First-principles data

| Compound | Space group | Case | Method | Remark | Result |
|---|---|---|---|---|---|
| RuSi (ruthenium monosilicide) | Pm-3m | F trapped at a vacancy of Ru | r2SCAN+rVV10 on rescaled r2SCAN geometries | not checked against measurements | log10 of the vacancies per host atom needed to trap half of the F (100 °C) -39.6; log10 of the vacancies per host atom needed to trap half of the F (400 °C) -22.6; log10 of the vacancies per host atom needed to trap half of the F (800 °C) -14.8 |
| OH/H-terminated Si(100)-(2×1) (one of each per dimer, all OH on the same side of the dimer row) | - | reaction Si-H* + Ru(EtCp)2 → Si-Ru(EtCp)* + EtCpH (Ru(EtCp)2 = bis(ethylcyclopentadienyl)ruthenium) at a full inhibitor layer of (dimethylamino)trimethylsilane (bound by SiMe3(NMe2) + H* → SiC3H9* + C2H7N; 3.4 per nm²), 1.18 nm² of surface per supercell | HSE06-D3(BJ)//r2SCAN+rVV10 | not checked against measurements; crowded by its periodic images; from a constrained structure, not a true saddle | activation barrier (from the adsorbed state) 7.76 eV |
| the gas-phase reaction W(CO)5(SMe2) → W(CO)4(SMe2) + CO | - | - | r2SCAN-D4//PBE0-D3(BJ) | this method missed its lab check | bond dissociation enthalpy at 298 K 188.2 kJ/mol |
| neutral As atom interacting with a neutral Ag atom in vacuum | - | lowest state found, V(r)/(Z_1Z_2e²/4πε_0r) | scalar-relativistic r2SCAN | not checked against measurements; the basis may hold a barely bound electron too tightly | screening function (0.35 Å apart) 0.100 |
| F on O's site in a stack of monoclinic HfO2(001) between TaC(001) electrodes | - | mixed Hf/Ta site (2 Hf, 1 Ta), 2.1 Å from the electrode's outermost plane at interface 1, 7.5×10¹³ cm⁻² | LAK | one site in one model; only metastable here | number of Bader electrons that the electrode gains from the defect 0.34; Bader charge of the F atom -0.83 e |
| Cu_4 on the (101) surface of α-cristobalite SiO2 bearing 4.9 F atoms per nm² | - | adsorption only, no surface reaction | PBEsol | the same calculation in r2SCAN+rVV10 missed its lab check | energy of the heaped or upright form less the flat-lying form -0.15 eV |
| amorphous ternary oxide containing indium and gallium in a mole ratio of 1 to 1 | - | O atom (bonded to 1 In and 2 Ga at 1.82 to 2.16 Å) (the higher in coupling of 2 such), quenched structure 1, no defects | HSE06 on r2SCAN geometries | such values missed their lab check; a learned potential made the glass | quadrupole coupling C_Q of ¹⁷O 5.76 MHz |
| (CH3)3CN adlayer on Si-terminated NbSi2(10-12) | - | slab area 2.05 × 10⁻¹⁴ cm² per cell | rev-vdW-DF2 | - | work function (2.0 per nm²) 3.80 eV; mean Bader charge per adsorbate (2.0 per nm²) -1.39 e; work function (2.4 per nm²) 3.71 eV; mean Bader charge per adsorbate (2.4 per nm²) -1.36 e; work function (2.9 per nm²) 3.53 eV; mean Bader charge per adsorbate (2.9 per nm²) -1.37 e |